Computed values

K2CN4O5 (#14) was studied in r2SCAN shifted to the HSE06 gap, where its onset of direct absorption at 1 per μm equals 4.39 eV, its calculated onset above band gap equals 0.07 eV, its onset of direct absorption at 10 per μm equals 4.52 eV, its direct absorption at 589 nm equals 0.00 per μm and its efficiency of an ideal solar cell 0.5 μm thick by direct absorption equals 0.0 %.
(ClO2)GeF5 (#20) was studied in r2SCAN+rVV10 shifted to the HSE06 gap, where its onset of direct absorption at 1 per μm equals 3.99 eV, its calculated onset above band gap equals 0.05 eV, its onset of direct absorption at 10 per μm equals 4.08 eV, its direct absorption at 589 nm equals 0.00 per μm and its efficiency of an ideal solar cell 0.5 μm thick by direct absorption equals 0.0 %.